| Crystal | Space group | Case | Functional | Remark | Result |
|---|---|---|---|---|---|
| amorphous SiO2 with 4.1 OH/nm² | - | reaction [C2H2N3]* + Ru(EtCp)2 → EtCp* + [C2H2N3]Ru(EtCp) (Ru(EtCp)2 = bis(ethylcyclopentadienyl)ruthenium) at a full inhibitor layer of 1,2,4-triazole (bound by triazole + OH* → C2H2N3* + H2O; 3.4 per nm²), 1.45 nm² cell | HSE06-D3(BJ)//r2SCAN+rVV10 | not checked against measurements; one patch of a glass that a learned potential made; the slab has a lower form | reaction energy (from the separated reactants to the separated products) 2.39 eV |
| amorphous InGaZnO4 of low density (5.53 g/cm³) | - | metal atom (of those within 4 Å) whose 1s level changes most at an O vacancy (charge +2) | LAK ΔSCF on r2SCAN geometries | not checked against measurements; a learned potential made the glass; without the cell's charged background, about 0.2 eV higher per unit of positive charge; some sites include a lasting rearrangement of the glass | core-level In 3d binding-energy shift (relative to its element's mean in the defect-free film, mean over the 7 sites where it's bonded to 4 O) 0.64 eV; core-level In 3d binding-energy shift (relative to its element's mean in the defect-free film, mean over the 6 sites where it's bonded to 5 O) 0.36 eV; core-level Zn 2p binding-energy shift (relative to its element's mean in the defect-free film, mean over 8 sites where that is Zn) 0.83 eV; core-level Zn 2p binding-energy shift (relative to its element's mean in the defect-free film, lowest of 8 sites where that is Zn) 0.57 eV; core-level Zn 2p binding-energy shift (relative to its element's mean in the defect-free film, highest of 8 sites where that is Zn) 1.14 eV |
| amorphous HfO2 with 6.7 OH/nm² | - | reaction [C4H10O3P]H* + Ru(EtCp)2 → [C4H10O3P]Ru(EtCp)* + EtCpH (Ru(EtCp)2 = bis(ethylcyclopentadienyl)ruthenium) at a full inhibitor layer of butylphosphonic acid (bound by BuPO3H2 + OH* → PC4H10O3* + H2O; 3.3 per nm²), 1.19 nm² cell | HSE06-D3(BJ)//r2SCAN+rVV10 | not checked against measurements; from a constrained structure, not a true saddle; one patch of a glass that a learned potential made | transition-state energy (relative to the separated reactants) 2.23 eV; activation barrier (from the adsorbed state) 3.02 eV |
| hexagonal ruthenium | P63/mmc | unsupported (0001) film with a thickness of 1.07 nm, made, 5 atomic layers, with 7.9 F atoms/nm² adsorbed in an ordered layer on the top face | DFT (r2SCAN) | not checked against measurements | adsorption energy per F atom (against ½ F2, negative if bound, without zero-point energy) -3.19 eV |
| diamond cubic silicon | - | defect pair of the Si self-interstitial and a substitutional Ge atom, charge 0, Cs symmetry | DFT (r2SCAN) | - | bond length Si-Si (the shortest at the defect, 64-site cell, one k-point) 2.299 Å; net spin moment 0 μB |